We ran r2SCAN on r2SCAN+rVV10 geometries on a surface Mo atom (bonded to 2 O and 10 Mo, and to Zn of the adsorbate; 1.1 Å below the adsorbate-free surface's top heavy atom) beside intact adsorbed ZnEt2 on Mo(110) slab with a p(2×1) array of O adatoms in threefold-coordinated hollows (½ monolayer) (surface concentration Γ = 0.89 nm⁻²) (remark: at best metastable, as a reacted form is lower) and found that its Bader charge of Mo (ground state) is 0.61 e and its Bader charge of Mo (with the core hole, counting its charge) is 0.14 e.